crystal & symmetry & theory & shear elastic modulus [GPa] & modulus of elasticity [GPa] \\
\hline
Cr2VN3 & R-3m & DFT (PBE) & 220 & 543 \\
Cs2ZrSe3 & Cmcm & r2SCAN meta-GGA & 9 & 24 \\